DFT results

Formula & Space group & Functional & Result \\
\hline
RhSiTe & P2$_1$/c & r²SCAN & m$_h$* (4° from c) 0.24 m_e; hole effective mass along the b axis 0.34 m_e; m$_h$ at 4° to the (100) plane normal 0.98 m_e \\
Se$_2$O$_2$F$_2$ & C2 & r2SCAN+rVV10 & hole mass 9° off the a-axis 0.49 m_e; hole effective mass along the b axis 1.1 m_e; effective hole mass along a direction tilted 9° from the normal to the a–b plane 4.6 m_e \\
Sr$_8$Ga$_{16}$S$_{31}$ (strontium gallium sulfide) & P1 & r²SCAN & a-axis hole mass m$_h$,a 3.1 m_e; hole effective mass at 19° from the normal to the ac plane 34 m_e \\
La$_2$NiO$_4$ (lanthanum nickel oxide) & Cmce & r2SCAN+U & a-axis hole mass m$_h$,a 0.56 m_e; hole effective mass along the c axis 0.97 m_e \\